{"formula": "SrMn2F6", "sg": "C2/m", "case": "(010) surface, 4.1 Å film", "xc": "DFT (r2SCAN)", "remark": "not the ground state", "magnetic moment [μB per atom]": 1.11}
{"formula": "ZrNi4In", "sg": "F-43m", "case": "Ga substituting for In, 1 in 4", "xc": "mBEEF", "remark": "doubtful: it includes the strain energy of another functional's geometry", "substitution energy [eV]": -0.27}
{"formula": "Zr3TaSi2", "sg": "Fmm2", "case": "(110)-oriented surface, slab thickness = 9.0 Å", "xc": "DFT (r2SCAN)", "work function [eV]": 3.55}
{"formula": "ordered Sc0.375Ga0.375Al0.25N", "sg": "C2/m", "case": "substitutional As impurity at the N site (As_N) (site 2 of 5), substituted fraction x = 1/24", "xc": "DFT (r2SCAN)", "lattice constant a [Å]": 9.930, "lattice constant b [Å]": 4.466, "lattice constant c [Å]": 8.422, "mean distance from the doped site to its 6 nearest neighbours [Å]": 2.446, "change in volume per atom [%]": 6.303}